DFT results

* near-interface C dangling bond (C_3 back-bonds) at SiO2/diamond(111), 0.7 Å into the diamond from interface 2, total charge 0, reaction: C• + H2 → C-H + H: LC-ωPBE + transition-state theory with a kT/h prefactor (remark: one path at one site in one model; not checked against measurements) log10 of the zero-point-corrected forward rate per second (at 125 °C) 6.7, log10 of the zero-point-corrected forward rate per second (at 400 °C) 9.5, log10 of the zero-point-corrected reverse rate per second (at 125 °C) 4.9, log10 of the zero-point-corrected reverse rate per second (at 400 °C) 8.4
* oxygen vacancy near the SiO2/Si(001) interface, 0.1 Å into the Si from interface 1, total charge 0, reaction: Si-Si + HCl → Si-Cl + H-Si: HSE06 + transition-state theory with a kT/h prefactor (remark: one path at one site in one model; not checked against measurements) log10 of the zero-point-corrected forward rate per second (at 125 °C) -1.7, log10 of the zero-point-corrected forward rate per second (at 400 °C) 4.5, log10 of the zero-point-corrected reverse rate per second (at 125 °C) 2.9, log10 of the zero-point-corrected reverse rate per second (at 400 °C) 7.2
* a regular In-O bond near the interface of Al2O3 on cation-terminated In0.5Ga0.5As(001), 0.5 Å into the amorphous Al2O3 from interface 1, the upper cation-terminated (001) face of In0.5Ga0.5As against Al2O3, total charge 0, reaction: among the atoms of In-O + H2, a step that breaks As-In, As-In, Ga-O, In-O and H-H and forms In-O, In-O, Ga-H and O-H: r²SCAN+rVV10 + transition-state theory with a kT/h prefactor (remark: one path at one site in one model; a more direct path may be much lower; not checked against measurements) log10 of the zero-point-corrected forward rate per second (at 125 °C) 6.6, log10 of the zero-point-corrected forward rate per second (at 400 °C) 9.4
* oxygen vacancy near the a-Al2O3/β-Ga2O3(-201) interface, 0.7 Å into the amorphous Al2O3 from interface 2, total charge +2, reaction: H in the O vacancy + H on a nearby anion → the vacancy + H2: HSE06 + transition-state theory with a kT/h prefactor (remark: one path at one site in one model; the reactants have a lower arrangement; not checked against measurements) log10 of the zero-point-corrected forward rate per second (at 125 °C) 7.1, log10 of the zero-point-corrected forward rate per second (at 400 °C) 9.7
* Ge2O≡Si• center near the interface of HfO2/SiO2 with Si0.75Ge0.25(001) coherently strained to Si, 0.4 Å into the Si0.75Ge0.25 from interface 4, the lower (001) face of Si0.75Ge0.25 against SiO2, total charge 0, reaction: Si-H + H2S → Si-SH + H2: HISS + transition-state theory with a kT/h prefactor (remark: one path at one site in one model; more than one step, with one saddle converged; not checked against measurements) log10 of the zero-point-corrected forward rate per second (at 125 °C) -7.8, log10 of the zero-point-corrected forward rate per second (at 400 °C) 0.9
* regular Hf-O bond near the interface of HfO2/nitrided SiO2 on Si(001), 1.1 Å into the amorphous SiO2 from interface 2, the first interface of SiO2 with HfO2, total charge 0, reaction: Hf-O + HF → Hf-F + H-O: r²SCAN + transition-state theory with a kT/h prefactor (remark: one path at one site in one model; may include a change elsewhere in the stack; no saddle lies above both ends; not checked against measurements) log10 of the zero-point-corrected forward rate per second (at 125 °C) -8.9, log10 of the zero-point-corrected forward rate per second (at 400 °C) 0.2
* a regular Al-O bond near the interface of amorphous Al2O3 on monolayer MoS2, 2.1 Å into the amorphous Al2O3 from interface 1, total charge 0, reaction: among the atoms of Al-O + HF, a step that breaks Al-O, Al-O, Al-O and O-H and forms Al-O, Al-O and O-H: RPBE + transition-state theory with a kT/h prefactor (remark: one path at one site in one model; a more direct path may be much lower; may include a change elsewhere in the stack; not checked against measurements) log10 of the zero-point-corrected forward rate per second (at 125 °C) 7.9, log10 of the zero-point-corrected forward rate per second (at 400 °C) 10.2, log10 of the zero-point-corrected reverse rate per second (at 125 °C) 3.9, log10 of the zero-point-corrected reverse rate per second (at 400 °C) 7.8
* an O vacancy near the interface of orthorhombic Hf0.5Zr0.5O2(100) on amorphous SiO2, 3.0 Å into the orthorhombic Hf0.5Zr0.5O2 from interface 1, total charge +2, reaction: H in the O vacancy + H on a nearby anion → the vacancy + H2: HISS + transition-state theory with a kT/h prefactor (remark: one path at one site in one model; the reactants have a lower arrangement; not checked against measurements) log10 of the zero-point-corrected forward rate per second (at 125 °C) 6.2, log10 of the zero-point-corrected forward rate per second (at 400 °C) 9.2